Calculated properties

* NiPTe [Pmn2$_1$]: r²SCAN E$_{form}$ -0.17 eV per atom